Computed values

* Pd<sub>2</sub>CsP<sub>2</sub> (No. 62), spin polarization neglected: r²SCAN+rVV10 energy of formation -0.58 eV per atom
* PdNaKC<sub>2</sub> (No. 11): DFT (r2SCAN) energy of formation -0.04 eV per atom
* ReB2-type manganese diboride: DFT-PBEsol energy of formation -0.40 eV per atom [measured: MnB2 (P6/mmm): formation enthalpy = -94.2 kJ/mol (298 K)]
* V<sub>5</sub>P<sub>3</sub>N (No. 193), spin polarization neglected: DFT (r2SCAN) energy of formation -0.93 eV per atom
* ZnMnFe4O8 (F-43m): r²SCAN+U energy of formation -1.77 eV per atom
* ZnRb<sub>4</sub>O<sub>3</sub> (No. 9): DFT-PBE energy of formation -1.14 eV per atom
* Sc<sub>4</sub>AsP<sub>2</sub> (No. 166): DFT (r2SCAN) energy of formation -1.39 eV per atom
* Fe8Si3O16 (P1): r²SCAN+U energy of formation -2.07 eV per atom